Calculated properties

Within r2SCAN with HSE06 band edges, N_O in monoclinic copper niobium oxide (CuNb3O8) in P21/c (4e Wyckoff site, (x, y, z) = (0.35, 0.6, 0.54)) is found to have a (0/1−) acceptor level above the valence band of 0.05 eV and a (0/1−) acceptor level below the conduction band of 1.73 eV.